Computed values

Calculations on the (110) surface of AgGaTe2 (I-42d) (11.1 Å film) with r2SCAN+D3(BJ) (remark: doubtful: it includes the strain energy of another functional's geometry) yield a specific surface energy of 0.41 J m-2.
With MACE-MPA-0 (machine-learned potential), we obtain for the MgZnO2 (11-20) surface (No. 166) (slab thickness = 7.5 Å) a specific surface energy of 1.72 J m-2.
Calculations on the (001) surface of NiWO4 (P2/c) (7.4 Å film) with PBEsol yield a specific surface energy of 1.40 J m-2.
Calculations on the Ca2CuO3 (001) surface (No. 71) (slab thickness = 6.0 Å) with LDA yield a specific surface energy of 1.12 J m-2.
Calculations on the In3P2As (100) surface (No. 139) (slab thickness = 7.8 Å) with LDA (remark: doubtful: it includes the strain energy of another functional's geometry) yield a specific surface energy of 0.73 J m-2.
With PET-OMat-S (machine-learned potential), we obtain for the FeAsS (001) surface (No. 14) (slab thickness = 7.9 Å) a specific surface energy of 0.97 J m-2.
Calculations on the Al3PAs2 (100) surface (No. 119) (slab thickness = 5.9 Å) with PET-OMat-S (machine-learned potential) yield a specific surface energy of 0.80 J m-2.
With MACE-MPA-0 (machine-learned potential), we obtain for the (001) surface of B20 CoSi (P213) (6.6 Å film) a specific surface energy of 1.98 J m-2.
Calculations on the Ag3PS4 (100) surface (No. 31) (slab thickness = 11.3 Å) with PBEsol yield a specific surface energy of 0.32 J m-2.
Calculations on the (11-20) surface of In2GaTe2Se (P3m1) (6.3 Å film) with SevenNet-l3i5 (machine-learned potential) yield a specific surface energy of 0.19 J m-2.
With RPBE+D3(BJ), we obtain for the (110) surface of HgTe (F-43m) (14.1 Å film) (remark: doubtful: it includes the strain energy of another functional's geometry) a specific surface energy of 0.44 J m-2.
Calculations on the (110) surface of zinc-blende AlAs (F-43m) (6.1 Å film) with PW91 yield a specific surface energy of 0.77 J m-2.
Calculations on the (010) surface of In2GaP2As (Imm2) (12.2 Å film) with r2SCAN (remark: doubtful: it includes the strain energy of another functional's geometry) yield a specific surface energy of 0.75 J m-2.
With rev-vdW-DF2, we obtain for the tetragonal AgGaS2 (110) surface (slab thickness = 8.0 Å) (remark: doubtful: it includes the strain energy of another functional's geometry) a specific surface energy of 0.52 J m-2.
With PBEsol, we obtain for the InGa4Sb5 (11-20) surface (No. 160) (slab thickness = 6.6 Å) a specific surface energy of 0.53 J m-2.
Calculations on the ThPdSn (110) surface (No. 216) (slab thickness = 14.2 Å) with TPSS (remark: doubtful: it includes the strain energy of another functional's geometry) yield a specific surface energy of 1.42 J m-2.
With rSCAN, we obtain for the CsSrBr3 (100) surface (No. 62) (slab thickness = 8.4 Å) (remark: doubtful: it includes the strain energy of another functional's geometry) a specific surface energy of 0.23 J m-2.
With r2SCAN, we obtain for the MnP-type NiSi (001) surface (No. 62) (slab thickness = 11.2 Å) a specific surface energy of 2.04 J m-2.
With PBEsol, we obtain for the YLuO3 (11-20) surface (No. 156) (slab thickness = 5.4 Å) a specific surface energy of 1.67 J m-2.
With r2SCAN, we obtain for the CoAu3Cu2Sn6 (10-10) surface (No. 164) (slab thickness = 3.6 Å) (remark: doubtful: it includes the strain energy of another functional's geometry) a specific surface energy of 0.69 J m-2.
Calculations on the zircon-type BNbO4 (110) surface (slab thickness = 6.7 Å) with PBE yield a specific surface energy of 1.20 J m-2.
With PBE, we obtain for the CuSe (10-10) surface (No. 194) (slab thickness = 6.7 Å) a specific surface energy of 0.35 J m-2.
Calculations on the (010) surface of GeSi2N4 (P21/m) (7.4 Å film) with PBE (remark: doubtful: it includes the strain energy of another functional's geometry) yield a specific surface energy of 2.46 J m-2.
With RPBE, we obtain for the Ta (110) surface (No. 229) (slab thickness = 7.0 Å) (remark: doubtful: it includes the strain energy of another functional's geometry) a specific surface energy of 2.29 J m-2. Experimentally, Ta (Im-3m) has a mean surface energy of 2.5 J/m² (at the melting point).